Calculated properties

HSE gives Cl_S in free-standing monolayer 2H-MoS<sub>2</sub> under 2% biaxial compressive strain a thermodynamically stable charge state with the Fermi level at mid-gap of 1 e, a stable charge state, max. of 1 e and a stable charge state, min. of -1 e.
rev-vdW-DF2 predicts that Cl_Se in free-standing monolayer 2H-WSe<sub>2</sub> under 2% biaxial tensile strain has a thermodynamically stable charge state with the Fermi level at mid-gap of 1 e.
rev-vdW-DF2 predicts that O_Se in free-standing puckered monolayer GeSe has a thermodynamically stable charge state with the Fermi level at mid-gap of 0.00 e.
r2SCAN+rVV10 predicts that an isolated S adatom on a freestanding 2H-phase WS<sub>2</sub> monolayer biaxially stretched by 2% has a thermodynamically stable charge state with the Fermi level at mid-gap of 0.00 e.
dielectric-dependent range-separated hybrid r2SCAN predicts that Pd adatom defect on a suspended 1T-PtSe<sub>2</sub> monolayer has a thermodynamically stable charge state with the Fermi level at mid-gap of 0.00 e, a stable charge state, max. of 1 e and a stable charge state, min. of -1 e.
HSE gives Ga on Se's site in free-standing monolayer 2H-MoSe2 a thermodynamically stable charge state with the Fermi level at mid-gap of 0.00 e, a stable charge state, max. of 1 e and a stable charge state, min. of -1 e.
r2SCAN+rVV10 gives monolayer penta-PdS<sub>2</sub> (free-standing) containing Ir_Pd a thermodynamically stable charge state with the Fermi level at mid-gap of 0.00 e.
r2SCAN+rVV10 predicts that Re-for-W substitution in a suspended 2H Janus WSSe monolayer has a thermodynamically stable charge state with the Fermi level at mid-gap of 1 e.
dielectric-dependent range-separated hybrid r2SCAN predicts that S monovacancy in a freestanding 1T-phase PtS<sub>2</sub> monolayer has a thermodynamically stable charge state with the Fermi level at mid-gap of 0.00 e, a stable charge state, max. of 1 e and a stable charge state, min. of -1 e.
HSE predicts that Zr_Hf point defect in suspended monolayer 1T-HfS<sub>2</sub> has a thermodynamically stable charge state with the Fermi level at mid-gap of 0.00 e and a one and only stable charge state of 0.00 e.
r2SCAN+rVV10 gives Te vacancy filled by CH in a freestanding 2H-MoTe<sub>2</sub> monolayer a thermodynamically stable charge state with the Fermi level at mid-gap of -1 e.
HSE predicts that Ga_Sn point defect in suspended monolayer 1T-SnS<sub>2</sub> has a thermodynamically stable charge state with the Fermi level at mid-gap of -1 e, a stable charge state, max. of 1 e and a stable charge state, min. of -1 e.
HSE gives Co_N defect in a freestanding h-BN monolayer a thermodynamically stable charge state with the Fermi level at mid-gap of 0.00 e, a stable charge state, max. of 1 e and a stable charge state, min. of -1 e.
dielectric-dependent range-separated hybrid r2SCAN gives H on Se's site in free-standing monolayer 1T-ZrSe2 a thermodynamically stable charge state with the Fermi level at mid-gap of 1 e, a stable charge state, max. of 1 e and a stable charge state, min. of 0.00 e.
rev-vdW-DF2 gives P-for-S substitution in a suspended 2H Janus MoSSe monolayer a thermodynamically stable charge state with the Fermi level at mid-gap of -1 e.
HSE predicts that a vacancy of P beside a vacancy of P in the same plane in free-standing monolayer phosphorene has a thermodynamically stable charge state with the Fermi level at mid-gap of 0.00 e and a one and only stable charge state of 0.00 e.
r2SCAN+rVV10 predicts that C_Se defect in a free-standing GaSe monolayer has a thermodynamically stable charge state with the Fermi level at mid-gap of -1 e.
HSE gives Cl on As's site in free-standing monolayer arsenene (buckled honeycomb) a thermodynamically stable charge state with the Fermi level at mid-gap of 0.00 e, a stable charge state, max. of 0.00 e and a stable charge state, min. of -1 e.
rev-vdW-DF2 gives V_Bi point defect in a suspended BiOCl monolayer (remark: a further charge may be stable) a thermodynamically stable charge state with the Fermi level at mid-gap of -2 e.
rev-vdW-DF2 predicts that C on Sb's site in free-standing monolayer antimonene (buckled honeycomb) has a thermodynamically stable charge state with the Fermi level at mid-gap of 0.00 e.
HSE predicts that the adsorbed Ti atom on suspended monolayer GeS with the puckered, black-phosphorus-like structure has a thermodynamically stable charge state with the Fermi level at mid-gap of 0.00 e, a stable charge state, max. of 2 e and a stable charge state, min. of 0.00 e.
HSE gives a vacancy on an inner site of S in free-standing monolayer TiS3 a thermodynamically stable charge state with the Fermi level at mid-gap of 1 e, a stable charge state, max. of 1 e and a stable charge state, min. of 0.00 e.
dielectric-dependent range-separated hybrid r2SCAN predicts that an adatom of F on free-standing monolayer GaS has a thermodynamically stable charge state with the Fermi level at mid-gap of 0.00 e, a stable charge state, max. of 1 e and a stable charge state, min. of -1 e.
dielectric-dependent range-separated hybrid r2SCAN predicts that an adatom of Cl on free-standing monolayer 1T-ZrS2 has a thermodynamically stable charge state with the Fermi level at mid-gap of -1 e, a stable charge state, max. of 1 e and a stable charge state, min. of -1 e.
rev-vdW-DF2 gives H_Se point defect in suspended monolayer 1T-HfSe<sub>2</sub> a thermodynamically stable charge state with the Fermi level at mid-gap of 1 e.